Computed values

formula, symmetry, system, functional, remark, result
amorphous In-Ga-Zn oxide (In:Ga:Zn = 4:1:1), -, nearest metal to an H on metal at an O vacancy holding two H (charge +2), LAK ΔSCF on r2SCAN geometries, not checked against measurements; a learned potential made the glass; some sites aren't minima in HSE06; some sites include a lasting rearrangement of the glass, 1σ spread of the In 3d core-level binding-energy shift over 6 sites where that atom is In 0.19 eV
α-AlF3(01-12) at its sixfold-coordinated site, -, "reaction Al* + 3 F* + 2 Ga(NMe2)3(g) → Al vacancy + AlF(NMe2)2(g) + 2 GaF(NMe2)2(g) at a top Al atom (originally bonded to 6 F), simulation cell with a 1.92 nm² cross-section parallel to the surface", ωB97M-V//r2SCAN+rVV10, r2SCAN+rVV10 missed its lab check on which materials etch, energy of the overall reaction per atom removed 6.08 eV
bare Co(0001), -, "ordered monolayer of the alkyne C20H38 (R-C≡CH → RCC* + ½ H2, R = octadecyl), 3.81 molecules per nm², 1 per cell", optB88-vdW on rev-vdW-DF2 geometries, this kind of calculation missed its lab check; such changes were mostly too negative; noisy by about 0.05 eV, work function shift ΔΦ on coating -1.20 eV
a shorted capacitor of wurtzite AlN (0001) between Ni(001) electrodes, -, "8 cation planes thick, fcc Ni strained to fit the film, abrupt single-domain model, planes counted from the interface that the polarization points away from", r2SCAN+rVV10, not checked against measurements; the electrode is strained by up to 5.8%, out-of-plane polar cation–anion displacement in cation layer 1 0.57 Å; out-of-plane polar cation–anion displacement in cation layer 2 0.59 Å; out-of-plane polar cation–anion displacement in cation layer 3 0.59 Å; out-of-plane polar cation–anion displacement in cation layer 4 0.59 Å; out-of-plane polar cation–anion displacement in cation layer 5 0.59 Å; out-of-plane polar cation–anion displacement in cation layer 6 0.59 Å
amorphous SiO2 slab terminated with OH at an areal density of 4.1 nm⁻², -, "etch step (*O)2SiF2 + SF4(g) → (*O)SiF3 + *OSF3 (SF4 breaking the Si-O back bond; once the site has reacted with 1 HF), central Si with r(Si–F) = 1.57, 1.58 Å and r(Si–O) = 1.59, 1.61 Å before reaction, scissile bond 1.61 Å, A_cell = 1.45 nm²", HSE06-D3(BJ)//r2SCAN+rVV10, "r2SCAN+rVV10 missed its lab check on barriers; a higher saddle may lie on the way; a lower path may exist; one patch of a glass that a learned potential made; one site of one small amorphous model; the surface is metastable, as it has a lower form", forward barrier from the adsorbed state 0.83 eV; barrier height relative to the separated reactants 0.25 eV; reverse activation energy 0.52 eV
clean Al(111), -, "band of the C-O stretch of CO bonded to Ru (the lower in wavenumber of 2 such; one mode per cell) at the reacting site after the step Ru(dmbd)(CO)3 → Ru(dmbd)(CO)2* + CO* (dmbd = 2,3-dimethylbutadiene), cell covering 1.1 square nanometres", rev-vdW-DF2, not checked against measurements; the product may have lower forms, IR intensity per cell from the dynamic dipole normal to the surface 0.2 km/mol
ZrSi2, Cmcm, point defect Re_i, PBEsol on r2SCAN geometries, not checked against measurements, solution energy of Re relative to bulk Re 0.86 eV
diamond-cubic Ge, Fd-3m, "Sn_Ge–S_Ge center, net magnetization 1 μB (q = +1), 0 μB (q = 0)", HISS, it has rearranged away from the named sites; such values missed their lab check, "vertical optical emission energy, conduction band to defect, charge +1 before capture 0.21 eV; vertical photoionization energy for hole emission from charge state +1 0.85 eV"